According to AM05, hexagonal SnO2 (space group P6222) (remark: doubtful) has a mh* (harmonic average over directions) of 6.438 m_e.
At the GLLB-SC level, trigonal ZrSnS3Se (space group P3m1) (uniaxial [1-100] strain of +1.5%) shows a mh* (harmonic average over directions) of 0.388 m_e.
At the r2SCAN meta-GGA level, tetragonal PbSrHf2O6 (space group P4/mmm) (cell parameters taken from BaSrHf2O6) (remark: doubtful) shows a mh* (harmonic average over directions) of 1.521 m_e.
At the DFT (PBEsol) level, KCu2VSe4 (space group Ama2) (-3% biaxial strain in the (100) plane) shows a mh* (harmonic average over directions) of 0.935 m_e.
At the PW91 level, TaSbO5 (space group Amm2) shows a mh* (harmonic average over directions) of 2.001 m_e.
At the rev-vdW-DF2 level, senarmontite (Sb2O3) ((001) plane strained biaxially by -0.5%) (remark: doubtful) shows a mh* (harmonic average over directions) of 2.061 m_e.
According to PBEsol+D3(BJ), orthorhombic InAlPAs (space group Pmm2) (uniaxial [100] strain of -2%) has a mh* (harmonic average over directions) of 0.178 m_e.
According to PBE+rVV10L, tetragonal LuNaSSe (space group I41md) (uniaxial [110] strain of +0.5%) has a mh* (harmonic average over directions) of 0.514 m_e.